First-principles data

Crystal  Space group  Case  Method  Remark  Result
GaN  P63mc  Sc on Ga's site at the threading screw (c-type) dislocation, Burgers vector [0001], line along [0001], lowest core structure found, one defect per 10.4 Å of line  r2SCAN meta-GGA  -  d_min(Sc–X) in bulk, X = any neighboring atom, charge state 0 2.06 Å; q_Löwdin(Sc), bulk, defect charge 0 1.21 e; relaxation volume in the bulk, charge state 0 5.7 Å^3
interstitial Sc atom in sp²-bonded a-BN  -  total cell charge +1, mean over cells of the lowest-energy site  r2SCAN meta-GGA  this method missed its lab check; the glass is a bond-switching model; the guest binds to a flaw of the glass in some cells; an electronic state is unsure  nearest-neighbor distance of Sc 2.07 Å